Compound; Space group; Case; Theory; Remark; Result
In; I4/mmm, tetragonal; under biaxial strain of +1% in the (110) plane; PBE; doubtful; ΔE vs. the undeformed cell 1.178 meV/atom
cubic diamond (C); -; uniaxial [001] strain of +0.8%; MEAM (force field); -; "ΔE vs. the undeformed cell 0.447 meV/atom; uniaxial stress (+ tensile, − compressive) 3.202 GPa"
rock-salt TiN; -; uniaxial [111] strain of +1%; SevenNet-l3i5 (machine-learned potential); -; "ΔE vs. the undeformed cell 0.990 meV/atom; uniaxial stress (+ tensile, − compressive) 3.333 GPa"
rutile GeO2; -; under biaxial strain of -0.75% in the (001) plane; PET-OMat-S+D3(BJ) (machine-learned potential); -; "ΔE vs. the undeformed cell 1.185 meV/atom; mean biaxial stress (tension positive) -2.682 GPa"
Al; Fm-3m, cubic; +1.5% (001) biaxial strain, out-of-plane dimension fixed; PBEsol; doubtful: the k-mesh, or the interpolation on it, may be too coarse; "ΔE vs. the undeformed cell 5.104 meV/atom; mean biaxial stress (tension positive) 2.905 GPa"
ordered ZnS0.5Se0.5; P3m1, trigonal; under biaxial strain of -1.5% in the (0001) plane; Stillinger-Weber (force field); -; "ΔE vs. the undeformed cell 4.284 meV/atom; mean biaxial stress (tension positive) -2.226 GPa"
Al3PSb2; I-4m2; +1.12% shear strain between [001] and [100]; PET-MAD-S 1.6+D3(BJ) (machine-learned potential); -; "ΔE vs. the undeformed cell 0.462 meV/atom; shear stress component 0.506 GPa"
Al2NP; R3m, rhombohedral; under biaxial strain of -2.4% in the (0001) plane; LDA; -; "ΔE vs. the undeformed cell 12.63 meV/atom; mean biaxial stress (tension positive) -4.944 GPa"
rock-salt TiC; Fm-3m; -0.5% uniaxial strain along [111]; GFN1-xTB (tight binding); -; "ΔE vs. the undeformed cell 0.255 meV/atom; uniaxial stress (+ tensile, − compressive) -1.728 GPa"
Pd; Fm-3m, cubic; under biaxial strain of -3% in the (001) plane; PET-OMat-S (machine-learned potential); -; "ΔE vs. the undeformed cell 8.579 meV/atom; mean biaxial stress (tension positive) -3.478 GPa"
β-Li3N; -; uniaxial [1-100] strain of -3%; PBE+D4; -; "ΔE vs. the undeformed cell 3.262 meV/atom; uniaxial stress (+ tensile, − compressive) -4.274 GPa"
ceria (CeO2); Fm-3m, cubic; +1.5% (001) biaxial strain, out-of-plane dimension fixed; SevenNet-l3i5 (machine-learned potential); -; "ΔE vs. the undeformed cell 7.719 meV/atom; mean biaxial stress (tension positive) 5.886 GPa"